DFT results

Task: estimate the LAK with a full core hole on r2SCAN geometries result for an O atom (neighbours Ga at 1.83 Å (which has 4 O), Zn at 1.90 Å (3 O), Zn at 2.01 Å (4 O); 2.82 Å from the defect) at an O vacancy (charge 0; the missing O was bonded to 1 Ga and 3 Zn; nearest metals Zn at 1.5 Å, Ga at 1.7 Å, Zn at 2.0 Å, Zn at 3.1 Å and Zn at 3.2 Å) in amorphous Ga-Zn-O with Ga:Zn = 1:2 (1 eV broadening, energy scale calibrated to ZnO's measured peak) (remark: not checked against measurements; a learned potential made the glass).
Answer: O K-edge XANES peak height (absolute cross section, peak 1 of 5) 0.92 Mb, O K-edge absorption cross section at the 2nd of 5 peaks 0.68 Mb, O K-edge absorption cross section at the 3rd of 5 peaks 0.60 Mb, O K-edge absorption cross section at the 4th of 5 peaks 0.45 Mb and O K-edge absorption cross section at the 5th of 5 peaks 0.44 Mb

Q: What does HISS give for a N₂ molecule at an interstitial site in amorphous InGaZnO with an In:Ga:Zn ratio of 2:1:3 (mean over sites beside voids) (remark: a learned potential made the glass; not checked against measurements; a lower hop is often missed; one hop doesn't show how mobile it is)?
A: The lowest activation barrier ΔE‡ for single-step N₂ migration (charge 0) is 1.75 eV.

Task: estimate the ωB97X-D3(BJ) result for the product complex of the gas-phase ligand exchange Cu(iPr-amd) + TiCl4 → CuCl + Ti(iPr-amd)Cl3 (singlet; iPr-amd: N,N'-diisopropylacetamidinate).
Answer: distance between the Ti and N atoms that become bonded in the reaction 1.97 angstrom and Ti-N MBO (bond formed on reaction) 1.52

Task: estimate the r2SCAN result for strontium and tin co-doped AlN, hexagonal BN-like polymorph with planarity enforced, 8.33% and 8.33% of cation sites respectively (stress-free, one quasi-random Al40Sr4Sn4N48 cell) (remark: not checked against measurements).
Answer: total energy difference with respect to the wurtzite phase 317.1 meV per formula unit